Calculated properties

| crystal | symmetry | method | result | observed |
|---|---|---|---|---|
| uranium(III) nitride | R-3m, #166 | r2SCAN+rVV10 | shear modulus 93 GPa; Young's modulus 242 GPa | UN (Fm-3m): Young's modulus 265 GPa; UN (NaCl type, Fm-3m): shear modulus 101 GPa |
| VFeRuAl (110) surface | P4/nmm, #129 | r²SCAN | work function 4.73 eV | - |